compound; system; method; remark; excess energy over the monoclinic thin film [meV per formula unit]
tetragonal (P42/nmc) Hf0.5Zr0.5O2 with Ge on 6.25% of the cation sites; clamped to the polar phase's (111) plane at +3% biaxial strain, in its own lowest orientation, one quasi-random Hf15Zr15Ge2O64 cell; DFT-PBEsol; "the same calculation in r2SCAN+rVV10 missed its lab check; the tetragonal cell is distorted, and is tetragonal only on average"; 17.7
polar orthorhombic (Pca21) Hf0.5Zr0.5O2 with Si on 6.25% of the cation sites; on a (001) polar-phase template at 0% epitaxial strain, in its own energetically favored orientation, one Hf15Zr15Si2O64 quasirandom configuration; DFT-r2SCAN; "not checked against measurements; the monoclinic phase is strongly distorted"; 35.5